DFT results

Compound, Symmetry, Case, Method, Result
Mg₅CdO₆, "C2/m, No. 12", "(131) surface, top layer O, then Mg₅CdO₄", r²SCAN, Δz of surface O (positive away from the slab center) 0.02 angstrom
rock-salt PbSe, "Fm3̄m, No. 225", "(210) surface, top layer a half-occupied layer of PbSe, then PbSe", r²SCAN+rVV10, Δz of surface Pb (positive away from the slab center) -0.19 angstrom; Δz of surface Se (positive away from the slab center) -0.13 angstrom
LuTiO₃ perovskite, -, "(100) surface, top layer 2 O, then Lu", r²SCAN+U, Δz of surface O (positive away from the slab center) -0.20 angstrom
Sr₂Ga₂O₅, "Pbca, No. 61", "(010) surface, top layer Sr, then a half-occupied layer of Sr and O", r²SCAN, Δz of surface Sr (positive away from the slab center) -0.28 angstrom
ZrFe₄Si₂, "Pnnm, No. 58", "(010) surface, top layer a half-occupied layer of Zr, then Fe", r²SCAN, Δz of surface Zr (positive away from the slab center) -0.32 angstrom
EuRh2P2, I4/mmm, "(001) surface, ending in half a plane of Eu over P", r²SCAN, Δz of surface Eu (positive away from the slab center) -0.01 angstrom
LiTbO₂, "Pnma, No. 62", "(011) surface, top layer O, then Li", r²SCAN, Δz of surface O (positive away from the slab center) -0.16 angstrom
Mg2SnO4, P4122, "(110) surface, ending in half a plane of Mg over MgO2", r²SCAN, Δz of surface Mg (positive away from the slab center) -0.90 angstrom
Al6C3N2, R-3m, "(0001) surface, ending in Al over C", r²SCAN, Δz of surface Al (positive away from the slab center) -0.07 angstrom
SrP₃, "C2/m, No. 12", "(203̄) surface, top layer SrP₅, then SrP", r²SCAN, Δz of surface Sr (positive away from the slab center) -0.29 angstrom
Sc3Rh5B2, P4/mbm, "(110) surface, ending in half a plane of Sc over ScRh2", r²SCAN, Δz of surface Sc (positive away from the slab center) -0.06 angstrom
In2AlSb3, I-4m2, "(116) surface, ending in In2AlSb3 over In2AlSb3", r²SCAN+rVV10, Δz of surface In (positive away from the slab center) -0.50 angstrom; Δz of surface Al (positive away from the slab center) -0.62 angstrom
Ba4SrCa4, I4/mmm, "(110) surface, ending in Ba2Ca over SrCa2", r²SCAN, Δz of surface Ba (positive away from the slab center) 0.08 angstrom; Δz of surface Ca (positive away from the slab center) -0.45 angstrom
EuRu₂Ge₂, "I4/mmm, No. 139", "(103) surface, top layer Ru, then Ge", r²SCAN, Δz of surface Ru (positive away from the slab center) -0.16 angstrom
ZnCoF₆, "R3̄, No. 148", "(0001) surface, top layer a half-occupied layer of Zn, then 3 F", r²SCAN+U, Δz of surface Zn (positive away from the slab center) -1.83 angstrom
Sc4Sb3Se, Cmmm, "(110) surface, ending in half a plane of SbSe over 2 Sc", r²SCAN, Δz of surface Se (positive away from the slab center) -0.18 angstrom; Δz of surface Sb (positive away from the slab center) 0.15 angstrom
LaGaTeO6, P-31c, "(10-11) surface, ending in half a plane of La over O", r²SCAN, Δz of surface La (positive away from the slab center) -0.35 angstrom
BaSrSi, "Pnma, No. 62", "(001) surface, top layer Ba, then Si", r²SCAN, Δz of surface Ba (positive away from the slab center) 0.05 angstrom
WSb₂O₆, "P1̄, No. 2", "(100) surface, top layer O, then Sb", r²SCAN, Δz of surface O (positive away from the slab center) 0.24 angstrom
CeHf₇O₁₆, "P1̄, No. 2", "(100) surface, top layer O, then O and 2 O", r²SCAN, Δz of surface O (positive away from the slab center) -0.05 angstrom
FePtSbO₆, "P3̄1c, No. 163", "(101̄0) surface, top layer PtO₂ (out of PtSbO₄), then SbO₂ (out of PtSbO₄) and Fe₂O₄", r²SCAN+U, Δz of surface O (positive away from the slab center) -0.13 angstrom; Δz of surface Pt (positive away from the slab center) -0.20 angstrom
Ba₅Sn₃, "I4/mcm, No. 140", "(112) surface, top layer a half-occupied layer of Ba, then Ba", r²SCAN, Δz of surface Ba (positive away from the slab center) -0.44 angstrom
Nd₃Pt₇Sb₄, "C2/m, No. 12", "(010) surface, top layer Nd₃Pt₇Sb₄, then Nd₃Pt₇Sb₄", r²SCAN, Δz of surface Sb (positive away from the slab center) 0.38 angstrom
ordered Hf₀.₂₅Ti₀.₇₅N, "Cmmm, No. 65", "(110) surface, top layer a half-occupied layer of HfTi, then 2 N", r²SCAN, Δz of surface Ti (positive away from the slab center) -0.38 angstrom; Δz of surface Hf (positive away from the slab center) -0.16 angstrom